Simulation summary

BaSn3Te4 (Pm-3m) was studied in PET-OMAD-S (machine-learned potential) (remark: doubtful: the cell and its end members may not have kept one structure), where its energy of mixing from SnTe and BaTe in the Fm-3m structure equals 73.04 meV/atom.